Computed values

Calculations on hexagonal MoVS2Se2 (space group P-6m2, hexagonal) with DFT (LDA) yield a net moment of 0.07 μB/atom.
Calculations on brownmillerite Sr2Fe2O5 (space group Pbcm, orthorhombic) (uniaxial [010] strain of +1.6%, laterally clamped) with DFT (r2SCAN) yield a net moment of 1.06 μB/atom.
Calculations on tetragonal Ag2CuSiO4 (space group I-4, tetragonal) with DFT (LDA) yield a net moment of 0.11 μB/atom.
Calculations on FeIn2S4 (space group I-4) with vdW-DF2 yield a net moment of 0.57 μB/atom.
With EV93, we obtain for monoclinic Fe3Ir2Pt4Ni3 (space group P2/m, monoclinic) (constrained to the Fe3Co2Pt4Ni3 lattice) a net moment of 1.19 μB/atom.
When unstrained Ni (fcc, Fm-3m) is measured, the saturation moment per atom is 0.606 μB (0 K). With DFT (r2SCAN), we obtain for hcp Ni (space group P6_3/mmc, hexagonal) (+2.25% shear, axes [0001] and [1-100]) a net moment of 0.70 μB/atom.
Calculations on orthorhombic ReRu4Co3 (space group Cmm2, orthorhombic) (at a pressure of 1.5 GPa) with DFT-PBEsol yield a net moment of 0.14 μB/atom.
Calculations on Rh3Ni (space group P63/mmc) (at 8 GPa) with DFT (LDA) yield a net moment of 0.43 μB/atom.
Calculations on UHg2 (space group P6/mmm) with HISS yield a net moment of 1.12 μB/atom.
With DFT (r2SCAN), we obtain for CoCu (space group Pm-3m) a net moment of 0.87 μB/atom.
With DFT-PBEsol, we obtain for YMnFeSi2 (space group F222) (at 12 GPa) a net moment of 0.48 μB/atom.
With vdW-DF-C09, we obtain for monoclinic OsS2I12 (space group C2/m, monoclinic) a net moment of 0.13 μB/atom.
Calculations on Co3Ge (space group Pm-3m) with DFT-PBEsol yield a net moment of 0.70 μB/atom.
Calculations on monoclinic H4MnO2Cl2 (space group C2/m, monoclinic) (uniaxial strain ε = +1.5% along [001]) with DFT (r2SCAN) (remark: not the ground state) yield a net moment of 0.56 μB/atom.
Calculations on trigonal CsKRhF6 (space group P3m1, trigonal) (+4.5% shear, axes [0001] and [1-100]) with hybrid DFT (HSE06) yield a net moment of 0.11 μB/atom.
With DFT (LDA), we obtain for tetragonal Sc2CoAl (space group P4/mmm, tetragonal) (constrained to the Sc2CoIn lattice) a net moment of 0.00 μB/atom.